## amorphous ternary oxide containing indium and zinc in a mole ratio of 1 to 1, O atom (neighbours Zn at 1.92 Å (which has 4 O), In at 2.16 Å (6 O), In at 2.26 Å (5 O), In at 2.28 Å (6 O)), melt-quench model no. 7, without defects
LAK ΔSCF on r2SCAN geometries results
remark: not checked against measurements; a learned potential made the glass
oxygen 1s core-level binding energy minus its mean value in the film without defects: -0.11 eV

## β-trisilicon tetranitride, vacancy–Hf defect pair (Vac_N–Hf_Si), charge -2, spin 1/2, on the N site with 3 Si at a mean 1.74 Å, about Cs symmetry, nucleus: Si with 4 N at 1.71 to 1.75 Å, 5.2 Å from the atom with the most spin, mean of 2 alike
DD-PBE0 on HSE06 geometries results
site spin magnetisation (Voronoi-cell integration): 0.002 electrons

## deprotonation of [MoO2(C2H3O2)(C2H4O2)(OH)(H2O)] in water to give [MoO3(C2H3O2)(C2H4O2)]⁻, H2O and H⁺, ligand, in any protonation state: acetate
ωB97M-V/C-PCM//B3LYP-D4 with no outer waters and a literature proton hydration energy results
remark: the same calculation in ωB97M-V/SMD missed its lab check
pKa (25 °C): -2.9

## corundum (aluminium oxide), W replacing Al, spin magnetic moments of 1 and 0 μB in charge states -2 and -3, respectively
r²SCAN results
remark: one charge is never the lowest (negative U); a lower state was found; this method missed its lab check
(−2/−3) triple acceptor level above the valence band: 6.73 eV
(−2/−3) triple acceptor level below the conduction band: 0.42 eV